Formula  Symmetry  System  Theory  net spin moment [μB/atom]
RuCuCe2Si2  #115  +1.5% biaxial strain in the (001) plane  DFT (LDA)  0.14